DFT results

H2GaBr5 (P1) was studied in PET-OMat-S+D3(BJ) (machine-learned potential), where its bulk elastic modulus equals 7 GPa.
In2K2CsI5 (C2/m) was studied in DFT (r2SCAN), where its bulk elastic modulus equals 12 GPa.
Cu3Co (Pmmm) was studied in SevenNet-0 (machine-learned potential), where its bulk elastic modulus equals 153 GPa.
Hg5SSe4 (I-4) was studied in PET-OMat-S (machine-learned potential), where its bulk elastic modulus equals 42 GPa.
VWP2 (P-3m1) was studied in DFT (PBEsol), where its bulk elastic modulus equals 223 GPa.
Hf4GaSi (I422) was studied in MACE-MPA-0 (machine-learned potential), where its bulk elastic modulus equals 138 GPa.
CaPt4Ag (F-43m) was studied in DFT (PBEsol), where its bulk elastic modulus equals 172 GPa.
CsScCdBr6 (P312) was studied in DFT-LDA, where its bulk elastic modulus equals 18 GPa.
Within rVV10, Zr4TeSe7 (P3m1) is found to have a bulk elastic modulus of 33 GPa.
Sr2HFCl2 (P-4m2) was studied in optPBE-vdW, where its bulk elastic modulus equals 46 GPa.
LaSr2LiSe4 (P2/m) was studied in HISS, where its bulk elastic modulus equals 46 GPa.
InIrZrMg (F-43m) was studied in DFT-LDA, where its bulk elastic modulus equals 152 GPa.